Within RPBE, adsorbed Mn cluster of size n = 5 on Mo(110) (most stable configuration found, no reaction with the surface) (remark: the same calculation in r2SCAN+rVV10 missed its lab check) is found to have an E_b/n relative to isolated adatoms (positive = attractive) of 0.27 eV, a binding energy of one atom to the rest of the adsorbed cluster, relative to an isolated adatom (positive if bound) of 0.39 eV, a binding energy per atom relative to free atoms (positive = bound) of 3.12 eV and an E_frag (3 + 2 atoms, fragments adsorbed) of 0.58 eV.